DFT results

crystal  symmetry  case  theory  remark  WF [eV]
V2Mo  I4/mmm  (110) surface, 10.6 Å film  mBEEF  -  4.71
Ta-Cr compound Ta4Cr  -  (100) surface slab, about 7 Å thick ({210} on the underlying cubic axes), with Nb for the outermost Ta  GGA-PBEsol  -  3.95
Ca2PtAu  P21/m  (110) surface, 10.2 Å film  HSE  -  3.82
Ni-Au-In compound NiAu2In  -  (100) surface slab, about 8 Å thick ({110} on the underlying tetragonal axes), with Ag for the outermost In  GGA-PBEsol  -  4.86
MnNi3  P63/mmc  (0001) surface, 6.1 Å film  GGA-PBEsol  -  4.98
Co2SnGe  P21/c  (001) surface, 13.4 Å film  HSE  -  4.55
(10-10) hexagonal Sr-In compound SrIn5 surface  P6/mmm  4.5 Å film  HSEsol  doubtful  4.20
(010) orthorhombic Y-Rh-Ga compound YRhGa surface  Pnma  4.3 Å film  r²SCAN+SOC  -  3.55
Au-Cu-Al compound Au2Cu3Al2  -  (001) surface slab, about 13 Å thick (on the ordered crystal's own axes), with Si for the outermost Al  HSE  -  5.19
rhombohedral LiSnS2 (lithium tin sulfide)  R-3m  (11-20)-oriented surface, 9.4 Å film  rVV10  -  4.71
Nb2RuCo3  P63/mmc  (10-10) surface, 4.1 Å film  HSE  -  3.95
(100) tetragonal Pd-Zn compound Pd2Zn5 surface  P4/mbm  8.7 Å film  HSE  -  4.35
(10-10) hexagonal La-Ru-Zn compound LaRuZn surface  P-62m  18.0 Å film  r²SCAN  -  2.82
Ca2Ag  I4/mmm  (100) surface, 9.2 Å film  GGA-PBEsol  -  3.18
tetragonal vanadium monoxide (VO)  P4/nmm  (001)-oriented surface, 17.9 Å film  PBEsol+U  -  2.70
(100) tetragonal Sr-Au-Bi compound SrAuBi2 surface  P4/nmm  9.5 Å film  r²SCAN+SOC  -  3.50
SrCuMnSe3  P21/m  (010) surface, 3.9 Å film  PBEsol+SOC  -  4.70
(010) monoclinic Pt-In compound Pt5In surface  C2/m  8.5 Å film  HSE  -  5.26
(100) orthorhombic Ni-Cu compound Ni3Cu surface  Imm2  7.4 Å film  HSE  doubtful  4.26
Sr4Sb2O  I4mm  (100) surface, 12.3 Å film  GGA-PBEsol  -  3.01
(110) tetragonal Y-Ag-Cu compound Y3AgCu2 surface  P4/mmm  7.4 Å film  r²SCAN  -  3.23
orthorhombic dinickel boride (Ni2B)  Pnma  (001)-oriented surface, 12.5 Å film  MS1  -  4.85
(010) monoclinic Sc4SbBi3 surface  P2/c  8.3 Å film  r²SCAN+SOC  -  4.01
(100) monoclinic Sr-In-Bi compound Sr2In3Bi2 surface  C2/m  5.6 Å film  GGA-PBEsol  -  3.42